DFT results

r²SCAN+rVV10 run on amorphous SiO₂ containing 1.4 free OH per nm², ligand transfer O* + Htfac → O-H* + tfac* (tfac = trifluoroacetylacetonate), which hands tfac to a top Si atom (originally bonded to 4 O), 1.45 nm² surface cell (remark: not checked against measurements; one patch of a glass that a learned potential made; other bonds change too; the site is in a strained three-membered ring; the surface is metastable, as it has a lower form) finished: reverse barrier = 1.49 eV